DFT results

orthorhombic ordered Mg<sub>0.5</sub>Cd<sub>0.5</sub>Sb<sub>2</sub> (#20) by r2SCAN+rVV10 => shear modulus 20 GPa, Young's modulus 50 GPa
rhombohedral Ag<sub>4</sub>Sn (#166) by r2SCAN+rVV10 => shear modulus 22 GPa, Young's modulus 60 GPa
orthorhombic ScZr<sub>2</sub> (#63) by r²SCAN => shear modulus 46 GPa, Young's modulus 116 GPa
rhombohedral ZrPt<sub>3</sub> (#166) by r2SCAN+rVV10 => shear modulus 107 GPa, Young's modulus 280 GPa
monoclinic RbKZrTe<sub>3</sub> (#12) by r2SCAN+rVV10 => shear modulus 16 GPa, Young's modulus 40 GPa
tetragonal VWO<sub>4</sub> (#113) by r2SCAN+U => shear modulus 94 GPa, Young's modulus 250 GPa
CaTa2N4 (C2/m) by r²SCAN => shear modulus 96 GPa, Young's modulus 240 GPa
RuAl6Ge2 (P-62m) by r²SCAN => shear modulus 45 GPa, Young's modulus 117 GPa
monoclinic barium metasilicate (#15) by r²SCAN => shear modulus 34 GPa, Young's modulus 87 GPa
monoclinic molybdenum oxytrifluoride (#8) by r2SCAN+U+rVV10 => shear modulus 43 GPa, Young's modulus 103 GPa
monoclinic antimony(III) oxyfluoride (#14) by r2SCAN+rVV10 => shear modulus 15 GPa, Young's modulus 39 GPa
orthorhombic Hf<sub>2</sub>TiPt<sub>3</sub>Zn<sub>3</sub> (#63) by GGA-PBEsol => shear modulus 58 GPa, Young's modulus 156 GPa
Ni5Pd3O12 (R3) by r2SCAN+U => shear modulus 89 GPa, Young's modulus 233 GPa
trigonal MoRe<sub>3</sub>B<sub>4</sub> (#164) by r²SCAN => shear modulus 216 GPa, Young's modulus 535 GPa
trigonal CrHfAsO<sub>6</sub> (#163) by r2SCAN+U => shear modulus 131 GPa, Young's modulus 331 GPa
tetragonal MgGa<sub>2</sub>SiAs<sub>4</sub> (#82) by r2SCAN+rVV10 => shear modulus 38 GPa, Young's modulus 97 GPa